| compound | space group | case | method | result | measured |
|---|---|---|---|---|---|
| 4H-silicon carbide | - | ε_biax = -2.4% in the (0001) plane | DFT (PBEsol) | theoretical energy band gap 1.90 eV | unstrained SiC (4H, P63mc): band gap 3.26 eV (indirect) |
| monoclinic Ta2Nb4O15 | Cm, No. 8 | - | DFT (r2SCAN) | V/N 12.9 Å³ per atom | - |
| orthorhombic W2MoReS8 | Pmm2, No. 25 | - | DFT (r2SCAN) | N(E) within ~0.4 eV of EF 0.222 states/eV per atom | - |
| tetragonal CrTaO4 (chromium tantalate) | I41md, No. 109 | ε_biax = +2% in the (001) plane | DFT (PBEsol) | cell parameter a 6.708 Å; unit-cell parameter c 5.885 Å; ρ 7.448 g cm⁻³; mean nearest-neighbour distance 1.950 Å; shortest Cr–X distance (X in the first shell) 1.967 Å; distance from chromium to the furthest atom in its first coordination sphere 2.014 Å | - |
| monoclinic Mn2PI | Cm, No. 8 | - | DFT (PBE) | ρ 5.144 g cm⁻³; mean nearest-neighbour distance 2.456 Å; cell parameter a 6.838 Å; lattice parameter b 3.797 Å; unit-cell parameter c 6.666 Å; average distance from the I site to its 3 nearest neighbors 2.844 Å | - |
| CuPt-ordered InP0.5As0.5 | R3m, No. 160 | +0.5% uniaxial strain parallel to [0001] | GFN1-xTB (tight binding) | V/N 27.3 Å³ per atom | - |
| WSSe | - | two-dimensional structure, ε_biax = +1.6% in plane | PBEsol+SOC | mh* (harmonic average over directions) 0.349 m₀; E(ε) − E(0) 7.416 meV per atom; mean in-plane stress (σxx + σyy)/2 (negative in compression) 2.497 N/m | - |
| tetragonal WGeSi | I4mm, No. 107 | ε_biax = +0.75% in the (001) plane | DFT (PBEsol) | N(E) within ~0.2 eV of EF 0.142 states/eV per atom; E(ε) − E(0) 2.382 meV per atom; mean biaxial stress (tension positive) 3.510 GPa; average vF 4.677 10⁵ m/s | - |